Simulation summary

[PBE] GaAlN2 (P3m1), +1.2% biaxial strain in the (0001) plane: atomic volume = 11.4 A^3/atom
[PET-OMat-S (machine-learned potential)] Li2TaNbO6 (R-3), at 2.5 GPa: atomic volume = 10.8 A^3/atom